Calculated properties

Within PET-OMat-S (machine-learned potential), tetragonal PtTa (space group P4/mmm, tetragonal) (remark: without LO-TO splitting) is found to have a highest optical phonon frequency at Γ of 160 cm^-1.
tetragonal AsTe₃ (space group P4/mmm, tetragonal) was studied in N12 (remark: without LO-TO splitting), where its highest optical phonon frequency at Γ equals 161 cm^-1.
hexagonal FrLuS₂ (space group P6₃/mmc, hexagonal) was studied in DFT (r2SCAN) (remark: without LO-TO splitting), where its highest optical phonon frequency at Γ equals 286 cm^-1.
Within DFT (PBEsol), monoclinic ordered In₀.₇₅Ga₀.₂₅P₀.₇₅As₀.₂₅ (space group Cm, monoclinic) (+2.4% equibiaxial strain in (001)) (remark: without LO-TO splitting) is found to have a highest optical phonon frequency at Γ of 329 cm^-1.